Simulation summary

According to MACE-MPA-0 (machine-learned potential), ordered Hf$_{0.25}$Zr$_{0.75}$Zn$_2$ (space group P3m1) has an E$_f$ of -0.3 eV per atom. At the DFT-HSE06 level, BaLa$_2$Nb$_2$O$_9$ (space group I4/mmm) shows a computed E$_g$^dir of 3.185 eV. At the optB86b-vdW level, CrIr$_2$Sn (space group Fm$\bar{3}$m) shows a DOS near E$_F$ (about ±0.2 eV) of 0.728 states/eV per atom, a mean magnitude of the group velocity on the Fermi surface of 2.257 10⁵ m/s, a spin polarisation of the electronic states near the Fermi level of 74.76 % and a largest local magnetic moment (spin contribution) of 2.921 Bohr magnetons. At the BLYP level, Li$_2$YScTe$_4$ (space group Cmmm) shows a DOS near E$_F$ (about ±0.4 eV) of 0.312 states/eV per atom.